DFT results

With r2SCAN+rVV10, we obtain for a free-standing (110) film of 2 cation layers cut from non-polar orthorhombic (Pbcn) ZrO2 (indexed on a 5.0 × 5.6 × 5.2 Å cell, bare, held to its symmetry) (remark: not checked against measurements; the Pbcn crystal isn't quite a minimum; keeps its phase only while its symmetry is held) a cation interlayer distance d_1,2, counted from the surface and averaged over the two sides of the slab of 3.724 Å.
With r2SCAN+rVV10, we obtain for a substrate-free Hf0.5Zr0.5O2 film 8 cation layers thick, cut parallel to the (111) plane of the monoclinic P21/c crystal (Hf and Zr in alternate planes, with 4 × (O replaced by 2 F) on each face per 49 Å² cell) (remark: not checked against measurements) a d_1,2 (cation layers numbered from the higher-E_vac surface) of 2.906 Å, a d_2,3 (cation layers numbered from the higher-E_vac surface) of 2.825 Å, a d_3,4 (cation layers numbered from the higher-E_vac surface) of 2.825 Å, a d_4,5 (cation layers numbered from the higher-E_vac surface) of 2.824 Å, a d_5,6 (cation layers numbered from the higher-E_vac surface) of 2.826 Å and a d_6,7 (cation layers numbered from the higher-E_vac surface) of 2.826 Å.